Calculated properties

r²SCAN run on low-density non-crystalline InGaZnO4 (mass density 4.75 g/cm³), O atom (bonded to 3 In; 3.14 Å from the defect) at an O vacancy (charge 0; the missing O was bonded to 2 In and 1 Zn; nearest metals In at 1.8 Å, Zn at 2.2 Å, In at 2.5 Å, Ga at 3.3 Å and In at 3.6 Å) (remark: such values missed their lab check; a learned potential made the glass; includes a lasting rearrangement of the glass) finished: ¹⁷O quadrupolar coupling constant C_Q = 5.61 MHz, asymmetry parameter of the nuclear quadrupole interaction = 0.54